Simulation summary

* vanadium(IV) selenide (VSe₂) (No. 74): DFT (PBEsol) volume 33.5 Å³/atom
* InSbSeTe2 (R3m), -3% biaxial strain in the (0001) plane: PBE+D3(BJ) calculated band gap 0.00 eV